Simulation summary

compound  symmetry  system  functional  theoretical bandgap energy [eV]
orthorhombic Ti2VCN2  Imm2  -  DFT (PBE)  0.00
cubic perovskite CsHgF3  -  +2.4% biaxial strain in the (001) plane, other dimensions held  RPBE  0.90
Pd3Ag3Ge2  R-3m  at 4 GPa  DFT (PBE)  0.00
monoclinic Cd4SSe2Te  Pm  -  HSE06@PBE  1.01